Computed values

Task: estimate the r2SCAN+rVV10 result for Ti₃Cu₂Al (P4/mmm).
Answer: formation energy -0.2 eV atom⁻¹

Task: estimate the DFT-HSE06 result for LiAg₃ (Pm3̄m).
Answer: volume per atom 17 Å³/atom

Task: estimate the r2SCAN+D3(BJ) result for C₅H₄N₂O₃S₂ (P1̄) (at p = 1.5 GPa).
Answer: largest S–ligand distance in the first coordination shell 1.754 Å and ΔV/V0 -6.494 %

Q: What does DFT-r2SCAN give for V₂Re₂Mo₃ (C2/m)?
A: The theoretical density is 12.29 g/cm^3, the average nearest-neighbor distance is 2.646 Å, the lattice parameter a is 9.224 Å, the unit-cell parameter b is 4.388 Å, the cell length c is 5.114 Å and the lattice parameter β (conventional cell) is 95.53 deg.

Task: estimate the DFT-PBEsol result for Ti₃MoRu₃Co (P4mm).
Answer: near-Fermi-level density of states (DOS, window half-width ≈ 0.2 eV) 0.612 states/eV per atom, spin polarization near EF -4.40 % and max. atomic spin moment ms 1.267 Bohr magnetons

Task: estimate the DFT-HSE06 result for MnReIr8 (P4/m) (spins parallel).
Answer: magnetic moment per atom 0.4 μB/atom

Q: What does Stillinger-Weber (force field) give for Cd₃Hg₂S₃Te₂ (I4̄m2) (uniaxial strain ∥ [001]: -1.2%)?
A: The energy relative to the unstrained structure is 0.631 meV atom⁻¹ and the uniaxial stress σ (positive in tension) is -0.595 GPa.

Task: estimate the DFT-r2SCAN result for NaBaLaBr₆ (P3).
Answer: volume per atom 31 Å³/atom

Task: estimate the DFT-PBEsol result for Fe₃CoPt₂Ni₂ (Pmmm) (uniaxial strain ∥ [100]: +1.5%).
Answer: calculated VBM–CBM gap 0.0 eV

Task: estimate the DFT-r2SCAN result for strontium hafnate (SrHfO₃) (P6₃mc) (at p = 15 GPa).
Answer: lattice parameter a 5.413 Å, cell length c 5.341 Å, theoretical density 7.696 g/cm^3, average nearest-neighbor distance 2.145 Å and average distance from the Hf site to its 6 nearest neighbors 2.050 Å
Experimentally, SrHfO3 (orthorhombic perovskite, Pnma) at ambient pressure has a density of 7.6 g/cm³.

Q: What does optB88-vdW give for C₁₉H₁₄F₆N₂ (P1̄) (remark: doubtful)?
A: The direction-averaged hole mass mh (harmonic mean) is 6.023 m0.

Task: estimate the DFT-r2SCAN result for Ge3Sn4C3 (R3m) (at 2.5 GPa).
Answer: volume per atom 19 Å³/atom

Task: estimate the MACE-MPA-0 (machine-learned potential) result for Ti2MnIr2CoAl2 (P-4m2) (remark: without LO-TO splitting).
Answer: top zone-centre optical mode 333 cm-1

Task: estimate the PET-OMAD-S (machine-learned potential) result for SrCaV₂O₇ (C2).
Answer: volume per atom 15 Å³/atom

Q: What does PET-OMat-S (machine-learned potential) give for Nb₂CrMn₃Ru₆ (C2/m)?
A: The volume per atom is 14 Å³/atom.

Q: What does r2SCAN+SOC give for FePt2Ni (P4/mmm) (+6.75% shear strain between [110] and [001])?
A: The calculated VBM–CBM gap is 0.0 eV.